Computed values

| formula | symmetry | method | computed bandgap [eV] |
|---|---|---|---|
| CaAuAlSi2 | I-4m2, #119 | mBEEF | 0.00 |